DFT results

Within HSE06@PBE, zinc-blende ZnTe is found to have a calculated band gap of 2.23 eV. Experimentally, it has a band gap of 2.2 eV (approximate).
Within HSE06@PBE, MgZnO2 [R-3m] (-1.5% biaxial strain in the (0001) plane, other dimensions held) is found to have a calculated band gap of 4.97 eV. In experiments on Mg0.5Zn0.5O (alloy), the band gap is 4.5 eV (film).
SnGe [R3̄m, #166] (-3% biaxial strain in the (11-20) plane) was studied in r2SCAN meta-GGA, where its calculated band gap equals 0.00 eV.
BaSiO₂S [P4/mmm, #123] was studied in GGA-PBEsol, where its calculated band gap equals 0.00 eV.